Computed values

r2SCAN with HSE06 band edges gives In on Mg's site in MgZnO2 (Pmc21) (an ordered alloy, with the pure elements as reservoirs) (remark: not checked against measurements) a formation energy for E$_{F}$ in the middle of the band gap of 2.04 eV and a q minimizing the formation energy E$_{f}$(q) at E$_{F}$ = E$_{g}$/2 above the VBM of 1 e.

r2SCAN+rVV10 gives the band of the symmetric Ru-O stretch of O bonded to three Ru (the lower in wavenumber of 2 such; one mode per cell) at the reacting site after the step RuO4 → RuO3* + O* on clean Ru(0001) (1.0 nm² cell) (remark: the product may have lower forms) a mean bond length ⟨r⟩ of the stretching bonds of 1.976 Å and a Cartesian interatomic force constant along the bond of 9.6 eV/Å².

ωB97M-V/SMD//B3LYP-D4 predicts that the aqueous oxidation of the Ge-Si bond of GeH2F-SiH3 (a cluster model of SiGe) by H2O2 (3 further explicit waters, etchant at 1 mol/L, multistep oxidation) (remark: this method missed its lab check) has a reactant-complex free energy at 25 °C, referenced to the free reactants of 21.8 kJ mol⁻¹, a Gibbs free energy of the intermediate (bond intact) relative to the separated reactants at 25 °C of 74.1 kJ mol⁻¹, a Gibbs energy of the second transition state relative to the separated reactants (Ge-O forms, Ge-Si breaks and O-O breaks, 25 °C) of 108.6 kJ/mol and a product-complex free energy at 25 °C, referenced to the free reactants of -427.7 kJ mol⁻¹.

r2SCAN meta-GGA gives Cu substituting for Co at the coincidence interface of Si-terminated CoSi2(111) with N-terminated wurtzite AlN(000-1) (most stable site, one solute atom per 1.10 nm², matched at 9:13 surface cells, rotated by 13.9°, AlN strained by 0.7% and 0.7%) (remark: an idealized interface, with no sites tried inside the AlN) a shortest Cu-N distance from the solute of 2.03 Å, a shortest Cu-Si distance from the solute of 2.32 Å, a Bader charge of the copper solute of 0.00 e, a Hirshfeld magnetic moment of the Cu solute of 0.00 μ_B and a Voronoi volume of the Cu solute of 14.5 Å³.

a mean-field microkinetic model on r2SCAN+rVV10//rev-vdW-DF2 (worse than guessing on published processes) gives thermal ALD of RhSi on Si-terminated MnP-type RhSi(011) (axes b < a < c) from RhCl3, then SiH4 (doses: 10 Pa for 2 s then 100 Pa for 10 s, with 5 s purges) (remark: this model missed its lab check; growth from the precursor alone may be false; some by-products' volatility is assumed; saturation is unsure, as dense layers rebuild the surface; a dose's limit may be the assumed depth at some temperatures; near this end, the deposit may be partly another silicide or the metal) a T$_{max}$ of the ALD window (temperature scan from 50 to 400 °C) of 250 °C.

r2SCAN meta-GGA predicts that Ru at the Σ13 (320)[001] symmetric tilt grain boundary in fcc Cu (substituting for Cu, 4.34 solute atoms per nm²) has a minimum Ru-Cu distance of 2.65 Å, a Bader charge q$_{B}$ of the Ru impurity of -0.08 e and an increase in normal expansion over the pure, solute-free grain boundary of 0.01 Å.

r2SCAN molecular dynamics predicts that the recoil ejection of Mo from the surface of (100) surface of molybdenum, initially bare, with 5.1 fluorine atoms added per square nanometer (kick along the outward normal to the Mo atom, which has 9 Mo-Mo and 1 Mo-F bonds to the surface and lies 1.48 Å below the highest atom, 0.79 nm² cell at 0 K, one trajectory after a recoil of 7.082 eV) has a potential energy change at 15.25 fs of 1.42 eV, a potential energy change at 32.52 fs of 2.29 eV, a potential energy change at 51.16 fs of 3.71 eV, a potential energy change at 74.04 fs of 4.39 eV, a potential energy change at 103.46 fs of 5.14 eV and a potential energy change at 136.15 fs of 5.76 eV.

HISS predicts that an O vacancy with added 2 H near the interface of HfO2/SiO2 on Si(001) (model 2) (0.0 Å into the Si from interface 1, the upper (001) face of Si against SiO2) (remark: one site in one model; not checked against measurements) has a total binding energy with respect to 2 isolated H atoms (positive = stable), with the charge state held at 0 of 4.92 eV, a dissociation energy into 2 free H atoms, Fermi level at the VBM of Si of 4.92 eV, an energy gained on binding 2 isolated hydrogen atoms, Fermi level at mid-gap of Si of 4.92 eV and an energy to remove 2 H atoms to the free-atom limit, Fermi level at the bottom of the Si conduction band of 4.92 eV.

r2SCAN+rVV10//rev-vdW-DF2 gives SiHI2 adsorbed on Si-terminated tetragonal MoSi2(112) precovered with 3.6 (Cp) per nm² (1.65 nm² cell) (remark: the same calculation in rev-vdW-DF2 missed its lab check on clean surfaces; the layer rearranges into a higher form than its reference, and a lower one may exist; an adsorbed state may be short-lived; the search may have missed a lower arrangement of the layer; the clean surface's cell may differ in width) a weakening of adsorption relative to the clean surface (positive if weaker) of 1.36 eV.

r2SCAN on HSE06 geometries gives the Ge–Cu complex ($\mathrm{Ge_{Si}}$–$\mathrm{Cu_{i}}$) in alpha-quartz silica (charge 0, spin 1/2, about C1 symmetry, nucleus: O with 1 Si at 1.60 Å and 1 Ge at 1.76 Å, 3.75 Å from the atom with the most spin) (remark: this charge is never the stable one) an e²qQ/h for ¹⁷O of -6.08 MHz and a spin density integrated over the atom's Voronoi cell of 0.020 electrons.

HISS predicts that a Si dopant on an Y site ($\mathrm{Si_{Y}}$) in C-type yttrium oxide (on the Y site with 6 O neighbours at a mean 2.28 Å, net spin 1 μB at charge +2 and 0 μB at charge +1) (remark: such values missed their lab check) has a FWHM at 0 K of the luminescence from electron capture by a centre of charge +2 of 0.57 eV.

RPBE//rev-vdW-DF2 predicts that the reaction AlH(CH3)2* → AlH(CH3)* + CH3* on Al/Ni-terminated NiAl(110) precovered with 2.4 dmap per nm² (1.64 nm² cell, dmap: 1-dimethylamino-2-propoxide) (remark: the layer has a lower arrangement that the search missed; it binds differently on the clean surface; the clean surface's cell may differ in width) has a coverage-induced shift of the transition-state energy from its clean-surface value, both relative to the gas phase of 0.28 eV.

r2SCAN+rVV10 gives wurtzite AlN with Fe on 8.33% of the cation sites (stress-free, one quasi-random Al44Fe4N48 cell) (remark: this method missed its lab check) an optical dielectric constant normal to the c-axis of 4.56 and an ε$_{∞}$ parallel to c of 4.79.

ωB97M-V without VV10//ωB97X-D3(BJ) gives gaseous SbCl2(NEt2) (name: dichloro(diethylamido)antimony) a dipole moment μ of 3.59 D.

r2SCAN+rVV10 gives the removal of one surface atom as IrO2(g) on initially bare Ir(111), after adsorbing 7.9 O per nm² (0.76 nm² cell) (remark: not checked against measurements; an upper bound) a ΔE$_{removal}$ at the most favorable site found, with any ligands drawn from the surface of 6.52 eV.

G0W0@ωB97X-D3(BJ)//ωB97X-D3(BJ) gives gaseous CHBr3 (name: tribromomethane) (remark: not checked against measurements) an ionisation energy of occupied level 6, counted from the highest, degenerate levels grouped of 20.9 eV, an ionisation energy of occupied level 7, counted from the highest, degenerate levels grouped of 24.9 eV and an ionisation energy of occupied level 8, counted from the highest, degenerate levels grouped of 27.4 eV.

r2SCAN+rVV10 gives a chromium adatom on tungsten (110) (remark: this method missed its lab check on barriers; functionals disagree on its spin) a lowest hopping diffusion barrier of 0.397 eV.

RPBE on r2SCAN geometries gives the Al recoil in aluminum nitride (P6$_{3}$mc) (wurtzite structure, bonded to 4 N, 192-atom cell at 0 K, kicked along [-0.52 1 -0.48 0.13], 41° from pointing at a bonded neighbour, on a line that passes 0.4 Å from the Al atom 3.1 Å ahead, one trajectory after a recoil of 61.6 eV) (remark: not checked against measurements) an E$_{stored}$ (relaxed defect configuration) of 11.39 eV.

r2SCAN meta-GGA gives a Si dopant on a Hf site ($\mathrm{Si_{Hf}}$) in HZO (Pc) (net spin 1 μB at charge +1 and 0 μB at charge 0) (remark: it has rearranged away from the named sites; such energies were too low in their lab check) a vertical photoluminescence energy for electron capture at charge +1 of 2.69 eV.

LAK on r2SCAN geometries gives an H atom (neighbours Zn at 1.63 Å (which has 3 O), In at 2.09 Å (4 O); nearest O at 2.82 and 2.85 Å) at an O vacancy holding two H (charge 0; as two H on metals; the missing O was bonded to 2 In and 2 Zn; nearest metals Zn at 2.1 Å, Zn at 2.1 Å, In at 2.2 Å, In at 2.8 Å and Zn at 3.2 Å) in amorphous In-Zn oxide (In:Zn = 1:5) (remark: such values missed their lab check, which had only other elements; a learned potential made the glass) a ²H quadrupole coupling constant C_Q of 0.060 MHz and an electric field gradient asymmetry parameter of 0.25.

r2SCAN+rVV10 predicts that the band of the antisymmetric deformation of CH3 bonded to Si (mixed with the umbrella of CH3 bonded to N; 5 modes per cell) at the reacting site after the step SiMe3(NMe2) → SiMe3* + NMe2* on bare beta-Si$_{3}$N$_{4}$ (0001) (1.5 nm² cell) (remark: such values missed their lab check in r2SCAN+rVV10; the product may have lower forms) has a min. harmonic freq. in the band of 1407 cm-1, a harmonic vibrational frequency of the band's highest mode of 1447 cm-1, a ν̃_harm (E ⊥ surface) of 1427 cm-1 and a harmonic vibrational wavenumber for polarisation in the surface plane of 1410 cm-1.

PBEsol (partly with r2SCAN force constants) + T-matrix gives Se at a substitutional site ($\mathrm{Se_{C}}$) in diamond (carbon) (charge +1, 1 unpaired electron) (remark: not checked against measurements; leaves out scattering by the defect's spin or reorientation; from a small supercell, whose images affect the defect strongly) a lowest resonant phonon-scattering frequency, sharp or broad, from the scattering phase shifts of 4.7 THz.

TASK on r2SCAN+rVV10 geometries predicts that (0001)-oriented wurtzite Al$_{0.67}$Sc$_{0.33}$N between shorted (110)-oriented molybdenum electrodes (8 cation planes thick, ordered alloy with zigzag chains of the rarer cation, at -1% biaxial strain, bcc Mo strained to fit the film, abrupt single-domain model) (remark: the same calculation in HSE06 missed its lab check; the electrode is strained by up to 5.3%) has an n-type SBH (polarization away from the interface) of 1.35 eV, a conduction-band offset from the electrode Fermi level (P toward the interface) of 1.22 eV, a hole Schottky barrier height with polarization pointing away from the interface of 2.63 eV and a hole injection barrier at the electrode to which the polarization points of 2.76 eV.

r2SCAN+rVV10 predicts that an SnS-type monolayer of GeS (at +1% biaxial strain, in a form that is relaxed from a start with the two planes slid opposite ways, and the metals close together between the chalcogens, on the polar form's lattice) (remark: not checked against measurements) has an energy relative to the polar phase of 45.23 meV per 4-atom cell.